Simulation summary

| Compound | Space group | Case | Functional | Remark | Result |
|---|---|---|---|---|---|
| Ti$_3$Mn$_8$Ga | #156 | - | vdW-DF-cx | - | DOS near E$_F$ (about ±0.4 eV) 1.153 states/eV per atom |
| 4H-barium ruthenate | #194 | - | HSE12s | - | DOS near E$_F$ (about ±0.4 eV) 0.441 states/eV per atom |
| Fe2Bi5O12 | P-1 | S substituting for O (site 3 of 4), 1 in 24 | r2SCAN+rVV10 | not the ground state | DOS near E$_F$ (about ±0.4 eV) 0.146 states/eV per atom; spin polarisation near the Fermi level -13.74 %; M$_{tot}$ per cell 11.98 μ_B; largest atomic spin magnetic moment 3.145 μ_B |
| Ti3TaC2 | P63/mmc | neutral Ti-on-Ta antisite, 48-atom cell | r2SCAN+SOC | - | DOS near E$_F$ (about ±0.4 eV) 0.585 states/eV per atom |
| SrAg$_4$ | #139 | - | r2SCAN+SOC | - | DOS near E$_F$ (about ±0.4 eV) 0.338 states/eV per atom |
| Ir$_2$CoNiAl$_4$ | #123 | silver incorporated on the nickel sublattice, 1 in 4 | HSEsol | - | DOS near E$_F$ (about ±0.4 eV) 0.205 states/eV per atom; spin polarisation near the Fermi level 30.02 %; M$_{tot}$ per cell 4.33 μ_B; largest atomic spin magnetic moment 1.418 μ_B |
| Ba2Pd6AlB | C2/m | neutral Ba vacancy, 30-atom cell | r²SCAN | - | DOS near E$_F$ (about ±0.4 eV) 0.346 states/eV per atom |
| Ta$_4$Rh$_3$ | #191 | - | HSE06 | doubtful: the average over energy may be far from the value at the Fermi level itself, and can even change the other way | DOS near E$_F$ (about ±0.4 eV) 0.570 states/eV per atom |
| WMo$_2$VTe$_8$ | #25 | neutral tellurium vacancy defect (site 3 of 4), 24-atom cell | rVV10 | doubtful: the cell, or its vacuum, may be too small for this result | DOS near E$_F$ (about ±0.4 eV) 0.386 states/eV per atom; spin polarisation near the Fermi level 4.60 %; M$_{tot}$ per cell 1.264 μ_B; largest atomic spin magnetic moment 1.327 μ_B |
| Hf$_2$MnRh | #123 | - | r2SCAN+rVV10 | - | DOS near E$_F$ (about ±0.4 eV) 0.340 states/eV per atom |
| Mg2Rh5B4 | Fmmm | - | HSE06 | - | DOS near E$_F$ (about ±0.4 eV) 0.226 states/eV per atom |
| Ag3Hg | Pm-3m | Ga substituting for Hg, 1 in 8 | OFR2 | - | DOS near E$_F$ (about ±0.4 eV) 0.277 states/eV per atom |
| V$_5$Mn$_6$Al | #71 | neutral manganese vacancy defect (next to 2 Al, 6 Mn and 6 V), 24-atom cell | mBEEF | doubtful | DOS near E$_F$ (about ±0.4 eV) 0.561 states/eV per atom; spin polarisation near the Fermi level -5.12 %; M$_{tot}$ per cell 6.881 μ_B; largest atomic spin magnetic moment 3.096 μ_B |
| YNi$_4$As$_2$ | #136 | - | HSE06 | - | DOS near E$_F$ (about ±0.4 eV) 0.510 states/eV per atom |
| Y3RuAu2 | P4/mmm | - | r²SCAN | - | DOS near E$_F$ (about ±0.4 eV) 0.551 states/eV per atom |
| BeCu$_2$GeSe$_4$ | #38 | - | HSE06 | - | DOS near E$_F$ (about ±0.4 eV) 0.092 states/eV per atom |
| ScHfMn$_4$ | #216 | - | HSE06 | - | DOS near E$_F$ (about ±0.4 eV) 0.779 states/eV per atom; spin polarisation near the Fermi level -53.52 %; largest atomic spin magnetic moment 3.285 μ_B |
| Sr$_2$MgPd$_3$Ge$_4$ | #115 | neutral germanium vacancy defect (site 1 of 3), 30-atom cell | PBEsol | - | DOS near E$_F$ (about ±0.4 eV) 0.500 states/eV per atom |
| La$_2$NiAu$_3$Ge$_4$ | #115 | - | HSE06 | - | DOS near E$_F$ (about ±0.4 eV) 0.358 states/eV per atom |
| La$_2$Pt$_6$PdB | #166 | gallium incorporated on the platinum sublattice, 1 in 24 | PBEsol | - | DOS near E$_F$ (about ±0.4 eV) 0.458 states/eV per atom |
| Ta$_4$Mo$_3$Ir | #47 | hafnium incorporated on the tantalum sublattice (next to 4 Ir and 4 Mo), 6.25% Hf | r²SCAN | - | DOS near E$_F$ (about ±0.4 eV) 0.521 states/eV per atom |
| Co7Pd2Ni | P3m1 | Cu substituting for Co (site 4 of 7), 14.3% Cu | PBEsol | - | DOS near E$_F$ (about ±0.4 eV) 0.960 states/eV per atom; spin polarisation near the Fermi level -59.58 %; M$_{tot}$ per cell 11.28 μ_B; largest atomic spin magnetic moment 1.819 μ_B |
| Ba$_5$Ca | #38 | neutral calcium vacancy defect, 36-atom cell | PBEsol | - | DOS near E$_F$ (about ±0.4 eV) 1.633 states/eV per atom |
| Y$_6$As$_2$PTe$_3$ | #2 | neutral yttrium vacancy defect (next to 2 As, 1 P and 3 Te), 36-atom cell | r²SCAN | - | DOS near E$_F$ (about ±0.4 eV) 0.310 states/eV per atom |